First-principles data

Formula, Symmetry, System, Functional, Result
Se2Sn, -, nanosheet, LDA, theoretical lowest direct bandgap 0.987 eV
GaS, -, "nanosheet, two layers, turned 180°, S over a hollow", optB88-vdW, electron affinity 4.12 eV
omeiite (As2Os), -, -, PET-OMat-S (machine-learned potential), ΔE_f -0.21 eV atom⁻¹
ordered W0.5Mo0.5Se2, P-6m2, -, PBE+D3(BJ), highest zone-center phonon frequency of the computed cell 348.6 cm-1